Computed values

With r2SCAN meta-GGA, we obtain for trigonal MnNiSb2 in P-3m1 a calculated density of 7.68 g/cm3, a decomposition energy (negative if stable) of 73 meV atom⁻¹, an E_coh per atom of 3.46 eV atom⁻¹ and a density of states at the Fermi level of 0.57 per eV per atom.

With r2SCAN meta-GGA, we obtain for KCrTe in P4/nmm a calculated density of 4.10 g/cm3, a decomposition energy (negative if stable) of 133 meV atom⁻¹ and an E_coh per atom of 2.84 eV atom⁻¹.